formula  space group  system  method  remark  result  experiment
tetragonal Ba2Ag2SeTeBr2  P4mm, tetragonal  -  PBEsol  doubtful  ε∞ (isotropic average) 7.175; directionally averaged long-wavelength refractive index 2.679  -
Ba3Zn3AsP2H3  R3  -  SG4  -  ε∞ (isotropic average) 10.68; directionally averaged long-wavelength refractive index 3.268  -
monoclinic MgGeSbAsO8  Cm, monoclinic  -  PBEsol  -  ε∞ (isotropic average) 3.949; directionally averaged long-wavelength refractive index 1.987  -
trigonal SrPbV2O8  P-3, trigonal  -  LDA+U  -  ε∞ (isotropic average) 4.139; directionally averaged long-wavelength refractive index 2.034; linear birefringence (e-ray index minus o-ray index) -0.042  -
orthorhombic BaSr3SbBr5  Imm2, orthorhombic  -  r2SCAN  -  ε∞ (isotropic average) 3.858; directionally averaged long-wavelength refractive index 1.964  -
K2Ca2BiAs  P4mm  +1.5% biaxial strain in the (001) plane  r2SCAN+D3(BJ)-ATM  -  ε∞ (isotropic average) 5.775; directionally averaged long-wavelength refractive index 2.403  -
hexagonal La2O3  -  -  r2SCAN  -  ε∞ (isotropic average) 4.450; directionally averaged long-wavelength refractive index 2.110; linear birefringence (e-ray index minus o-ray index) -0.028  electronic permittivity 4 (from refractive index squared), refractive index 2.03 (at 589 nm)
monoclinic TlInCl2F4  C2/m, monoclinic  -  PBEsol  doubtful  ε∞ (isotropic average) 3.421; directionally averaged long-wavelength refractive index 1.850  -
orthorhombic Y3TaSe7  Cmcm, orthorhombic  -  r2SCAN  doubtful  ε∞ (isotropic average) 11.19; directionally averaged long-wavelength refractive index 3.345  -
monoclinic Lu2AlGaN4  C2/m, monoclinic  in the Sc2AlGaN4 lattice  PBEsol  doubtful  ε∞ (isotropic average) 8.674; directionally averaged long-wavelength refractive index 2.945  -
tetragonal ordered Mg0.5Cd0.5O  I-42d, tetragonal  -  PBEsol  doubtful  ε∞ (isotropic average) 4.419; directionally averaged long-wavelength refractive index 2.102  -
orthorhombic Rb2NbSeBr3F2  Fmm2, orthorhombic  -  PBEsol  -  ε∞ (isotropic average) 3.481; directionally averaged long-wavelength refractive index 1.866  -
triclinic ZnCd3In2P2N8  P1, triclinic  -  r2SCAN+D4  doubtful  ε∞ (isotropic average) 5.865; directionally averaged long-wavelength refractive index 2.422  -
orthorhombic ordered Hf0.5Zr0.5O2  Pmmn, orthorhombic  SL with (m, n) = (2, 2)  AK13  -  ε∞ (isotropic average) 4.855; directionally averaged long-wavelength refractive index 2.203  -
monoclinic CaCdAl8O14  C2, monoclinic  -  r2SCAN+D3(BJ)  -  ε∞ (isotropic average) 2.777; directionally averaged long-wavelength refractive index 1.666  -
orthorhombic BAl4SbAs4  Imm2, orthorhombic  under 6 GPa pressure  PBEsol  doubtful  ε∞ (isotropic average) 10.39; directionally averaged long-wavelength refractive index 3.223  -
orthorhombic ZnCdHfO4  Amm2, orthorhombic  -  r2SCAN+D3(BJ)-ATM  -  ε∞ (isotropic average) 4.420; directionally averaged long-wavelength refractive index 2.102  -
zinc-blende BeS  F-43m  -  PBEsol  -  ε∞ (isotropic average) 5.393; directionally averaged long-wavelength refractive index 2.322; linear birefringence (e-ray index minus o-ray index) 0.000  -
monoclinic CsLiCd3O4  Cm, monoclinic  -  PBEsol  doubtful  ε∞ (isotropic average) 5.217; directionally averaged long-wavelength refractive index 2.284  -
monoclinic BaSrCaS3  C2/m, monoclinic  -  r2SCAN  -  ε∞ (isotropic average) 4.455; directionally averaged long-wavelength refractive index 2.111  -
tetragonal ordered Cd0.6Zn0.4Te  I-4m2, tetragonal  -  AK13  -  ε∞ (isotropic average) 6.763; directionally averaged long-wavelength refractive index 2.601  -
monoclinic Pb2SnZnSe4  Pm, monoclinic  in the Pb2SnZnS4 lattice  r2SCAN  -  ε∞ (isotropic average) 9.755; directionally averaged long-wavelength refractive index 3.123  -
Rb4HI3  Cmmm  -  r2SCAN  -  ε∞ (isotropic average) 2.642; directionally averaged long-wavelength refractive index 1.625  -
Fr2K2OCl2  I4/mmm  -  PBEsol  doubtful  ε∞ (isotropic average) 3.064; directionally averaged long-wavelength refractive index 1.750  -